Computed values

At the G₀W₀@r2SCAN level, As1 Bi2 S2 in C2/m shows a calculated band gap by G0W0 of 0.73 eV.
According to DFT-r2SCAN, Mg1 Ni4 O9 in P2/c has a net moment of 0.0 μB/atom.
At the DFT-HSE06 level, Cu2CdSn3S8 in R-3m shows a calculated least direct gap of 1.68 eV and a calculated band gap with spin-orbit coupling of 1.52 eV.
At the DFT-r2SCAN level, As1 Te2 Y3 in I4/mmm shows a volume of 28 Å³/atom.
According to r2SCAN+rVV10, TiS3 in P21/m has an exfoliation energy of 22.2 meV/Å² and an exfoliation energy without the dispersion term of 5.19 meV/Å².
At the RPBE level, the (0001) surface of Zr2InC MAX phase in P63/mmc shows an adsorption energy of N by RPBE of -2.31 eV.
At the HISS level, GaAl4Sb5 in Imm2 shows a calculated band gap by HISS of 1.82 eV and a calculated excess of the least direct gap over the band gap by HISS of 0.25 eV. When Al0.8Ga0.2Sb (alloy, F-43m) is measured, the band gap is 1.49 eV (300 K, cast ingot, p-type 8.6e17 to 2.8e18 cm-3, optical).
According to band alignment (HSE06, as a correction to r2SCAN), a (100)-oriented surface of double perovskite Ba$_2$CaTeO$_6$ (remark: from the mean of two faces 0.9 eV apart; about 1.5 eV less on a face of like energy) has a barrier for holes from cubic SiC by HSE06 of -0.71 eV and a limiting barrier from cubic SiC by HSE06 at the most stable face of -0.71 eV.
According to r2SCAN+D4, S1 Ta1 Te1 in P$\bar{3}$m1 has an energy of formation of -0.8 eV/atom.
According to DFT-r2SCAN, the (221) surface of HoPd3S4 in Pm-3n has a surface energy of 0.8 J/m2.
According to HSEsol, Al$_2$SnO$_4$ (aluminum tin oxide) in Ama2 has a volume of 14 Å³/atom.
At the DFT (LDA) level, LaPdIn$_2$ intermetallic in Cmcm shows a shear modulus of 28 GPa and a Young's modulus of 77 GPa.
At the HSEsol level, TaNbO$_4$ (tantalum niobium oxide) in C2/m shows a volume of 13 Å³/atom.
According to DFT-r2SCAN, the (013) surface of MoRh2 in Pnma has a surface energy of 2.9 J/m2.
At the DFT-r2SCAN level, a neutral O vacancy in Ru2O5 in C2/c (O-rich) shows a defect formation energy of 2.4 eV.
According to DFT-HSE06, Cs$_{12}$FeIr$_3$F$_{28}$ (cesium iron iridium fluoride) in Immm (remark: the magnetic order is undecided) has a net moment of 0.0 μB/atom.
According to DFT-r2SCAN, Bi$_3$ScO$_6$ (bismuth scandium oxide) in R$\bar{3}$ has a shear modulus of 44 GPa and a Young's modulus of 113 GPa.
At the r2SCAN+rVV10 level, a (012)-oriented surface of Ba$_2$Ag$_5$Zn$_5$ intermetallic in Amm2 (remark: perhaps lowered by a distortion) shows a surface energy of 1.0 J/m2.
According to DFT-HSE06, ScTe$_2$ (scandium telluride) in Pnma has a calculated least direct gap of 1.13 eV.
According to DFT-r2SCAN, the (010) surface of Tb3GaS2 in Immm has a surface energy of 0.8 J/m2.
At the DFT-r2SCAN level, Y$_2$Ni$_2$In intermetallic in Cmmm shows a net moment of 0.0 μB/atom.
According to DFT-r2SCAN, MgCu$_5$ intermetallic in F$\bar{4}$3m has an energy of formation of 0.0 eV/atom.
At the r2SCAN+rVV10 level, LiBiTe2 in R-3m shows a bulk modulus of 34 GPa.
At the r2SCAN+rVV10 level, the (221) surface of Cr3Au5 in Cmmm shows a surface energy of 1.5 J/m2.
At the r2SCAN+rVV10 level, Co1 In24 S36 Si11 in P1 (remark: the magnetic order is undecided) shows a largest atomic moment of 2.30 μB, a magnetisation of 0.02 T and a lead of parallel spins over the best other order of -1 meV per magnetic atom.
At the r2SCAN+rVV10 level, La$_3$AlGe$_3$ (lanthanum aluminum germanide) in Imm2 (remark: the magnetic order is undecided) shows a net moment of 0.1 μB/atom.
At the DFT-r2SCAN level, La$_3$GaTe$_2$ (lanthanum gallium telluride) in Fddd shows a density of 6.09 g/cm³, an energy above competing phases of 26 meV/atom, a cohesive energy of 4.65 eV/atom and a states at Fermi level of 0.35 per eV per atom.
At the DFT-HSE06 level, Ba3 Na1 O6 Sb1 in R$\bar{3}$c shows a calculated least direct gap of 4.84 eV.
At the DFT-r2SCAN level, GdCoGa$_2$ intermetallic in Cmcm shows a volume of 17 Å³/atom.
At the DFT-r2SCAN level, a (110)-oriented surface of Au4 Cd1 Ge2 S7 in Cc (remark: perhaps lowered by a distortion) shows a surface energy of 0.2 J/m2.
At the DFT-r2SCAN level, HfNi2Al5 in I4/mmm shows a shear modulus of 95 GPa and a Young's modulus of 230 GPa.
According to DFT-HSE06, MgCd$_2$S$_3$ (magnesium cadmium sulfide) in Cmc2$_1$ has a complexity factor of the holes in HSE06 of 1.3, a hole mass in HSE06, in the lightest direction of 1.46 mₑ, a hole mass in HSE06, in the heaviest direction of 1.59 mₑ, a least vertical distance from the holes' band to the next, near its edge, in HSE06 of 0.01 eV, an assured complexity factor of the holes in HSE06 of 1.3 and an assured density-of-states mass of the holes in HSE06 of 1.80 mₑ.